Cd4MgS2Se3 (R3m, No. 160); HISS+SOC; calculated smallest direct gap 2.057 eV
Cr2MnS4 (P-1, No. 2); LDA (remark: doubtful: the gap is so narrow that the bands may be crossed or inverted); calculated band gap 0.06 eV
Mg2Na2PSb (P4/nmm, No. 129), 2:2 superlattice; optB88-vdW; volume 24.6 Å³ per atom
B2 IrAl (Pm-3m); PBEsol (remark: without LO-TO splitting); top optical phonon 292 cm⁻¹